Computed values

formula & case & theory & remark & result \\
\hline
monoclinic HfO2(-111) hydroxylated to 2.3 bridged and 2.3 terminal OH groups/nm² & C atom (in C4H13N2OSn; bonded to 3 H and N; one of 4 alike) of the adsorbed product of the step O-Sn(NMe2)3* + H2O → O-Sn(NMe2)2(OH)* + HNMe2 (earlier: Sn(NMe2)4 binds at O-H and loses NMe2 as HNMe2), adsorption density 0.76 nm⁻² & r2SCAN+rVV10 & the product may have lower forms & smallest bond length d(C–H) 1.09 angstrom; longest C–H bond length 1.10 angstrom; C-N bond distance 1.45 angstrom; vertical distance above the highest heavy atom of the adsorbate-free surface 3.4 angstrom \\
clean (10-10) surface of β-Si3N4 & C atom (in C5H7O2; bonded to 3 H and C; one of 2 alike) of reacted acetylacetone (enol) (split into C5H7O2 (on Si) and H (on N)), adsorption density 0.76 nm⁻² & r2SCAN+rVV10 & other products may be lower & smallest bond length d(C–H) 1.09 angstrom; longest C–H bond length 1.12 angstrom; carbon–carbon bond length 1.47 angstrom; vertical distance above the highest heavy atom of the adsorbate-free surface 2.9 angstrom \\
bare monoclinic ZrO2(-111) & C atom (bonded to 3 H and C; 2.1 Å above the adsorbate-free surface's top heavy atom; one of 2 alike) of intact adsorbed GaEt3, coverage 0.75 per nm² & r2SCAN+rVV10 & - & smallest bond length d(C–H) 1.09 angstrom; longest C–H bond length 1.10 angstrom; carbon–carbon bond length 1.53 angstrom \\
bare W(110) & C atom (bonded to 3 H and Si; one of 3 alike) of intact adsorbed trimethyl(pyrrolidino)silane, coverage 0.88 per nm² & r2SCAN+rVV10 & - & smallest bond length d(C–H) 1.09 angstrom; longest C–H bond length 1.10 angstrom; C-Si bond distance 1.86 angstrom; vertical distance above the highest heavy atom of the adsorbate-free surface 3.3 angstrom \\
non-crystalline Ta2O5 carrying 4.7 OH per nm² of surface & C atom (in C6H17HfN2O; bonded to 3 H and N; one of 2 alike) of the adsorbed product of the step O-Hf(NEtMe)3* + H2O → O-Hf(NEtMe)2(OH)* + HNEtMe (earlier: Hf(NEtMe)4 binds at O-H and loses NEtMe as HNEtMe), adsorption density 0.79 nm⁻² & r2SCAN+rVV10 & one small patch, and a learned potential made the glass; the surface is metastable, as it has a lower form; the product may have lower forms & smallest bond length d(C–H) 1.09 angstrom; longest C–H bond length 1.10 angstrom; C-N bond distance 1.45 angstrom; vertical distance above the highest heavy atom of the adsorbate-free surface 1.6 angstrom \\
α-cristobalite SiO2(101) surface with 4.9 F atoms per nm² & C atom (bonded to 3 H and N; one of 8 alike) of intact adsorbed Sn(NMe2)4, adsorption density 0.61 nm⁻² & r2SCAN+rVV10 & - & smallest bond length d(C–H) 1.09 angstrom; longest C–H bond length 1.10 angstrom; C-N bond distance 1.45 angstrom; vertical distance above the highest heavy atom of the adsorbate-free surface 4.5 angstrom \\
bare TiN(100) & C atom (in C4H10AlO; bonded to 3 H and Al) of the adsorbed product of the step AlMe2(OiPr) → AlMe(OiPr)* + Me*, coverage 0.86 per nm² & r2SCAN+rVV10 & the program warned about the relaxation's electronic state; the product may have lower forms & smallest bond length d(C–H) 1.09 angstrom; longest C–H bond length 1.10 angstrom; C-Al bond distance 1.95 angstrom; vertical distance above the highest heavy atom of the adsorbate-free surface 2.9 angstrom \\
Al(111) (clean surface) & C atom (in C2H6Al; bonded to 3 H and Al; one of 2 alike) of the adsorbed product of the step AlHMe2 → AlMe2* + H*, adsorption density 0.91 nm⁻² & r2SCAN+rVV10 & the product may have lower forms & smallest bond length d(C–H) 1.09 angstrom; longest C–H bond length 1.10 angstrom; C-Al bond distance 1.97 angstrom; vertical distance above the highest heavy atom of the adsorbate-free surface 3.5 angstrom \\